Calculated properties

tetragonal IrRu2V5 (space group I4/mmm), Mössbauer signal from 193Ir nuclei by DFT (r2SCAN) → quadrupole splitting ΔEQ of Ir 1.78 mm/s, Vzz at the Ir nucleus 11.5 ×10²¹ V/m², EFG asymmetry parameter η at the Ir site 0.00
Ba2Pd6AuGe (space group C2/m), 197Au Mössbauer spectrum by DFT (r2SCAN) → quadrupole splitting ΔEQ of Au -4.01 mm/s, Vzz at the Au nucleus -37.4 ×10²¹ V/m², EFG asymmetry parameter η at the Au site 0.24
monoclinic Au2Ba3Sr4 (space group C2/m), Mössbauer signal from 197Au nuclei by DFT (r2SCAN) → quadrupole splitting ΔEQ of Au 0.34 mm/s, Vzz at the Au nucleus 2.99 ×10²¹ V/m², EFG asymmetry parameter η at the Au site 0.59
tetragonal AlAuY2 (space group P4/mmm), Mössbauer signal from 197Au nuclei by DFT (r2SCAN) → quadrupole splitting ΔEQ of Au 0.54 mm/s, Vzz at the Au nucleus 5.13 ×10²¹ V/m², EFG asymmetry parameter η at the Au site 0.00
monoclinic AuLaSnTe3 (space group P21/m), Mössbauer signal from 197Au nuclei by r2SCAN+rVV10 → quadrupole splitting ΔEQ of Au 0.49 mm/s, Vzz at the Au nucleus 4.10 ×10²¹ V/m², EFG asymmetry parameter η at the Au site 0.87
orthorhombic Au2CaGeSe4 (space group I222), Mössbauer signal from 197Au nuclei by r2SCAN+rVV10 → quadrupole splitting ΔEQ of Au -4.53 mm/s, Vzz at the Au nucleus -42.7 ×10²¹ V/m², EFG asymmetry parameter η at the Au site 0.04
orthorhombic AuPd3Sn (space group Cmcm), Mössbauer signal from 197Au nuclei by DFT (r2SCAN) → quadrupole splitting ΔEQ of Au -1.62 mm/s, Vzz at the Au nucleus -14.7 ×10²¹ V/m², EFG asymmetry parameter η at the Au site 0.49
Ag2Au2Zn5 (space group C2/m), 197Au Mössbauer spectrum by DFT (r2SCAN) → quadrupole splitting ΔEQ of Au -0.54 mm/s, Vzz at the Au nucleus -5.03 ×10²¹ V/m², EFG asymmetry parameter η at the Au site 0.25
ScMg8Au6 (space group R-3), 197Au Mössbauer spectrum by DFT (r2SCAN) → quadrupole splitting ΔEQ of Au -1.18 mm/s, Vzz at the Au nucleus -10.9 ×10²¹ V/m², EFG asymmetry parameter η at the Au site 0.33
monoclinic Au2Ca8Ga (space group Cm), Mössbauer signal from 197Au nuclei by DFT (r2SCAN) → quadrupole splitting ΔEQ of Au 0.75 mm/s, Vzz at the Au nucleus 7.03 ×10²¹ V/m², EFG asymmetry parameter η at the Au site 0.24
tetragonal Cu2IrNi (space group P4mm), Mössbauer signal from 193Ir nuclei by DFT (r2SCAN) → quadrupole splitting ΔEQ of Ir 0.35 mm/s, Vzz at the Ir nucleus 2.29 ×10²¹ V/m², EFG asymmetry parameter η at the Ir site 0.00
hexagonal In3IrSr2 (space group P63/mmc), Mössbauer signal from 193Ir nuclei by DFT (r2SCAN) → quadrupole splitting ΔEQ of Ir -0.57 mm/s, Vzz at the Ir nucleus -3.70 ×10²¹ V/m², EFG asymmetry parameter η at the Ir site 0.00
Ca2IrAuN (space group P4/mmm), 197Au Mössbauer spectrum by DFT (r2SCAN) → quadrupole splitting ΔEQ of Au -0.47 mm/s, Vzz at the Au nucleus -4.46 ×10²¹ V/m², EFG asymmetry parameter η at the Au site 0.00
monoclinic Ag3AuLa4 (space group Pm), Mössbauer signal from 197Au nuclei by DFT (r2SCAN) → quadrupole splitting ΔEQ of Au -1.74 mm/s, Vzz at the Au nucleus -15.9 ×10²¹ V/m², EFG asymmetry parameter η at the Au site 0.45
orthorhombic AuGeS (space group Pmn21), Mössbauer signal from 197Au nuclei by DFT (r2SCAN) → quadrupole splitting ΔEQ of Au -0.93 mm/s, Vzz at the Au nucleus -8.66 ×10²¹ V/m², EFG asymmetry parameter η at the Au site 0.25
orthorhombic AuCa2Ge2Si (space group Fmmm), Mössbauer signal from 197Au nuclei by DFT (r2SCAN) → quadrupole splitting ΔEQ of Au 3.23 mm/s, Vzz at the Au nucleus 30.1 ×10²¹ V/m², EFG asymmetry parameter η at the Au site 0.27